DFT results

[B3LYP-D4/C-PCM with 12 explicit outer waters] aqueous species Hg(C6H5N3)(H2O)5²⁺, octahedral, singlet, ligand bound by 1 ring N, protonated at ring N; ligand, in any protonation state: benzotriazole: ⟨r(Hg–N_ring)⟩ = 2.189 Å, mean bond length ⟨Hg–Ow⟩ = 2.501 Å, no. of H-bonds donated to outer H₂O = 10, count of accepted hydrogen bonds from outer-sphere water = 4